According to PBE, the MgCdZnO<sub>3</sub> (11-20) surface (space group P3m1) (film thickness 9.4 Å) has a valence band maximum below the vacuum level of 5.1 eV.